DFT results

compound, symmetry, system, theory, remark, result
P42/nmc tetragonal HfO2 containing 6.25% cerium on the metal sites, -, "clamped to the polar phase's (001) plane at -1% biaxial strain, in its own lowest orientation, one quasi-random Hf30Ce2O64 cell", HSE06 on r2SCAN+rVV10 geometries, not checked against measurements, "HOMO offset relative to the polar Pca2_1 film, with levels aligned at the anions -0.18 eV; conduction-band offset relative to the polar Pca21 film (anion-aligned) 0.02 eV"
amorphous SiO2 surface bearing 4.1 OH groups per nm², -, "(tert-butyl)(dimethylamino)dimethylsilane adsorbed, 1.45 nm² cell", transition-state theory on r2SCAN+rVV10, not checked against measurements; one patch of a glass that a learned potential made; the slab has a lower form, "Arrhenius parameter Ea of molecular desorption at 250 °C 0.97 eV; lg(A/s⁻¹) for desorption of the undissociated molecule, T = 250 °C 19.4; log10 of the rate coefficient for molecular desorption in s⁻¹ at 150 °C 7.9; log10 of the rate coefficient for molecular desorption in s⁻¹ at 250 °C 10.1; log10 of the rate coefficient for molecular desorption in s⁻¹ at 350 °C 11.6; log10 of the rate coefficient for molecular desorption in s⁻¹ at 450 °C 12.6"
InGaZnO4 in the amorphous state, -, "O atom (bonded to 1 In and 2 Ga; 3.43 Å from the defect) at an O vacancy (charge 0; the missing O was bonded to 1 In and 2 Zn; nearest metals Zn at 1.9 Å, In at 1.9 Å, Zn at 2.3 Å, Ga at 2.8 Å and Ga at 3.0 Å)", HSE06 on r2SCAN geometries, such values missed their lab check; a learned potential made the glass, electric quadrupole coupling constant C_Q of the O-17 nucleus 5.73 MHz
HBr on substrate-free graphene, -, "coverage 0.77 per nm², intact", rev-vdW-DF2//r2SCAN+rVV10, not checked against measurements, Ead (negative values indicate attraction to the surface) -0.17 eV
an O vacancy holding two H in amorphous In-Ga-Zn oxide (In:Ga:Zn = 2:1:1), -, mean over sites, DD-PBE0, a learned potential made the glass; not checked against measurements, "Ec − ε(0/2+) -0.27 eV; energy of the conduction band minimum relative to the (+2/0) transition level, after any downhill hop at each charge -0.22 eV"
monolayer NbOBr2 in the NbOI2 structure, -, "at +2% biaxial strain, in a form with the cell's two metals shifted opposite ways, on the polar form's lattice", LDA, not checked against measurements, energy relative to the polar phase 6.28 meV per 8-atom cell
rhombohedral LaAlO3, No. 167, "carbon replacing aluminum, with the pure elements as reservoirs", r2SCAN with HSE06 band edges, not checked against measurements, formation energy for EF in the middle of the band gap 8.38 eV; favored charge state for the Fermi level at the gap center 1 e
Si, -, "defect pair of antimony at a substitutional site and hydrogen at an interstitial site, in its lowest form at each charge", r²SCAN, -, "algebraically smallest eigenvalue of Pij, the elastic dipole tensor, in the 0 charge state (positive if the crystal expands) 7.7 eV; intermediate eigenvalue of the elastic dipole tensor in charge state 0 (positive for lattice expansion) 7.7 eV; maximum eigenvalue of the elastic dipole tensor Pij for q = 0 (positive = expansive) 9.2 eV"
carbon at the coincidence-lattice interface between the (111) face of Cu and the (0001) face of Ru, -, "one solute atom per 0.72 nm², matched at 13:12 surface cells, rotated by 16.1°, Ru strained by -2.7% and -2.7%", RPBE, "the same calculation in r2SCAN missed its lab check; an idealized interface, with no sites tried inside the Ru; the conductor would break within itself first", "Rice-Wang change in work of separation per solute atom, solute on the Ru fracture surface (negative if embrittling) -0.33 eV"
SiH2OC(CH3)(CHC(CH3)(O)) adsorbed on Si-terminated MnP-type RhSi(011) (axes b < a < c), -, -, rev-vdW-DF2, this method missed its lab check, "ΔE_form (ref. CH4(g), H2O(g), SiH4(g), H2(g)) 1.95 eV"
"Ru(0001)-p(2×2)-O (θ = 1/4, hcp sites)", -, "C atom (bonded to H, C and N, and to Ru of the surface; one of 2 alike) of intact adsorbed 1,3-dimethylimidazol-2-ylidene, coverage 0.99 per nm²", PBEsol ΔSCF on r2SCAN+rVV10 geometries, "its lab check passed, but had no case like this; a bond of the surface opens", "binding energy of the C 1s photoemission line (zero at the Fermi level, calibrated using one measured line) 285.56 eV"
bare (111) face of copper, -, "reaction HexSH → SH* + C6H13* (HexSH = hexanethiol), 0.88 nm² cell", RPBE//r2SCAN+rVV10, not checked against measurements, reaction energy from the separated reactants to the adsorbed products 0.80 eV
gas-phase ion-pair formation e⁻ + TaMe5 → TaMe4⁺ + CH3⁻ + e⁻, -, -, ωB97M-V//ωB97X-D3(BJ), not checked against measurements, thermochemical reaction threshold ΔE(0 K) 8.01 eV
antipolar Pbca phase of Hf0.25Zr0.75O2 with 3.12% Ce substitution on the cation sublattice, -, "stress-free, one quasi-random Zr24Hf7CeO64 cell", HSE06 on r2SCAN+rVV10 geometries, not checked against measurements, "highest occupied level relative to that of the polar Pca2_1 phase, aligned at the anions -0.12 eV; conduction band edge relative to that of the polar Pca21 phase, with levels aligned at the anions -0.01 eV"
substitutional Ge on an Ga site with added H near the amorphous Al2O3/amorphous InGa3Zn2O8 interface, -, 2.1 Å into the amorphous InGa3Zn2O8 from interface 1, r²SCAN, one site in one model; includes a wider rearrangement of the stack; not checked against measurements, "binding energy Eb referenced to an isolated H atom, positive for a bound state, with the defect charge unchanged at +1 1.88 eV; binding energy of H relative to a free H atom (positive if bound), Fermi level at the VBM of amorphous InGa3Zn2O8 4.48 eV; energy gain on capture of a free H atom (positive if bound), Fermi level at the centre of the a-InGa3Zn2O8 gap 3.63 eV; energy required to remove the H atom to a free atom, with the Fermi level at the CBM of amorphous InGa3Zn2O8 2.77 eV"
"(La,Al):HfO2, tetragonal P42/nmc, 6.25% La plus 6.25% Al cation-site substitution with compensating vacancies on 3.12% of O sites", -, "stress-free, one quasi-random Hf28La2Al2O62 cell", GGA-PBEsol, "the same calculation in r2SCAN+rVV10 missed its lab check; the polar phase is strongly distorted; the tetragonal cell is distorted, and is tetragonal only on average", total energy relative to the ferroelectric orthorhombic phase (Pca21) -36.5 meV per formula unit
gas-phase reaction Al(SMe)3 → Al(SMe)2 + SMe, -, -, a collision-limit estimate on ωB97M(2)//PBE0-D3(BJ), not checked against measurements, upper-limit estimate of log10(k∞ / s⁻¹) at T = 200 °C -21.4; upper-limit estimate of log10(k∞ / s⁻¹) at T = 300 °C -14.2; upper-limit estimate of log10(k∞ / s⁻¹) at T = 400 °C -9.1
bare (001)-oriented monoclinic WO3 surface, -, "ordered monolayer of the sulfonic acid C12H26O3S (R-SO3H → RSO3* + H*, R = dodecyl, H* on a surface anion), 1.84 molecules per nm², 1 per cell", rev-vdW-DF2, "not checked against measurements; protons moved, so the layer isn't quite the equation's product", "monolayer formation energy per molecule from the uncoated substrate and the vapor (negative values favorable) -2.10 eV; areal reaction energy ΔE/A (uncoated surface and gas as reference, ΔE < 0 favorable) -3.9 eV/nm²"
hydroxylated m-HfO2(-111) with terminal and bridging OH coverages of 2.3 and 2.3 nm⁻², -, "C atom (bonded to 3 H, N and Hf) of intact adsorbed Hf(NEtMe)4, coverage 0.76 per nm²", HSE06 ΔSCF on r2SCAN+rVV10 geometries, not checked against measurements, C 1s binding energy shift vs. C bound to 3 H and N in gaseous TEMAH -0.93 eV
scission of surface-bound COOH into surface-bound CO and OH on the Ni/Si termination of NiSi(111), -, -, harmonic transition-state theory on rev-vdW-DF2, this method missed its lab check on barriers, "log10 of the forward rate constant in s⁻¹ at 200 °C 7.7; log10 of the forward rate constant in s⁻¹ at 300 °C 8.7; log10 of the forward rate constant in s⁻¹ at 400 °C 9.5; log10 of the reverse rate constant in s⁻¹ at 300 °C, per site at unit coverages 0.6"
B-Nb2O5, C2/c, Gd on Nb's site, r2SCAN with HSE06 band edges, a further charge may be stable, most positive thermodynamically stable charge state 0.00 e; lower limit of the stable charge states -2 e
bulk GaF3 crystal, R-3c, etch reaction GaF3(s) + 2 CH3OH(g) → GaF(OCH3)2(g) + 2 HF(g), RPBE//r2SCAN+rVV10, only r2SCAN+rVV10 has a lab check's verdict, ΔE_overall per atom removed 1.71 eV
In2O3 in the amorphous state, -, "O atom (bonded to 4 In at 2.12 to 2.22 Å), defect-free, quenched sample 2", r2SCAN with semicore states, such values missed their lab check; a learned potential made the glass, electric quadrupole coupling constant C_Q of the O-17 nucleus -2.09 MHz
single N-for-O substitution in an amorphous oxide with cation composition In:Ga:Zn = 1:4:1, -, "at an O site originally bonded to Ga at 1.82 Å, Zn at 1.96 Å, In at 2.08 Å, Fermi level at the conduction band minimum, against ½N2 and ½O2", HISS, "a learned potential made the glass; not checked against measurements, and a related check on crystals missed; a single hole may be bound too weakly; one site in one model", formation energy in charge state 0 4.55 eV
dissociation of adsorbed SiH2Cl into adsorbed SiH2 and Cl on Si/Ti-terminated C54 TiSi2(131) (a < b < c setting), -, -, harmonic transition-state theory on optB88-vdW//rev-vdW-DF2, the same calculation in rev-vdW-DF2 missed its lab check on barriers, "log10 of the forward rate constant in s⁻¹ at 200 °C 12.8; log10 of the forward rate constant in s⁻¹ at 300 °C 12.8; log10 of the forward rate constant in s⁻¹ at 400 °C 12.9; log10 of the reverse rate constant in s⁻¹ at 300 °C, per site at unit coverages 3.8"
CuAl2, No. 140, "vacancy-assisted silver migration, on Al's site, paired with a vacancy of Al", r²SCAN, this method missed its lab check, Q at fixed vacancy concentration 0.50 eV
AlMe3 adsorbed on bare bixbyite Y2O3(111), -, "coverage 0.52 per nm², intact", r2SCAN+rVV10, not checked against measurements, Ead with ½ E(Al2Me6) as the gas-phase reference -2.37 eV
hcp Ca, -, -, GGA-PBEsol, not checked against measurements, square of the intraband plasma energy along the a axis 8.21 eV²; square of the intraband plasma energy along the c axis 14.4 eV²
D022 Al3Ta, I4/mmm, -, rev-vdW-DF2, -, formation enthalpy at 298 K including harmonic vibrational contributions -0.312 eV/atom
the aqueous cleavage of the Si-N bond of Si(CH3)(OH)2-NHSiH3 (a cluster model of SiCN) by acid hydrolysis with H3O⁺, -, "3 further explicit waters, etchant at 1 mol/L, associative path", PBE0-D3(BJ)/SMD//B3LYP-D4, this method missed its lab check, "relative Gibbs energy of the pre-reactive complex (25 °C, separated reactants as zero) 15.0 kJ mol⁻¹; ΔG‡(TS1) vs. separated reactants (Si–O formation, 25 °C) 43.9 kJ mol⁻¹; Gibbs free energy of the intermediate (adduct) relative to the separated reactants at 25 °C 29.1 kJ mol⁻¹; free-energy change from the separated reactants to the second transition state (Si–N bond scission accompanied by hydrogen transfer) at 25 °C 38.5 kJ mol⁻¹; Gibbs free energy of the product complex relative to the separated reactants at 25 °C -33.8 kJ mol⁻¹"
amorphous HfO2/amorphous Al2O3 heterostructure, -, O atom (bonded to 1 Al at 1.84 Å and 2 Hf at 2.08 to 2.12 Å; 2.8 Å from the defect's centre; 1.7 Å into the amorphous HfO2 from the interface) at an O vacancy (charge +1; spin moment 1 μB; 3.1 Å into the amorphous HfO2 from the interface) in a stack, PBEsol ΔSCF on HSE06 geometries, atoms' shifts narrowly missed their lab check; one small model of the interface; the mean of any spin-split line, O 1s binding energy shift with respect to the same atom without the defect 0.24 eV
"hydroxylated α-Al2O3(0001), with 15.3 bridging OH per nm²", -, "F atom (bonded to Hf) of intact adsorbed HfF4, coverage 0.73 per nm²", r2SCAN ΔSCF on r2SCAN+rVV10 geometries, "its lab check passed, but had no case like this", "F 1s core-level binding energy (CLBE, from the surface's pre-adsorption vacuum level, aligned to one measured peak) 687.51 eV"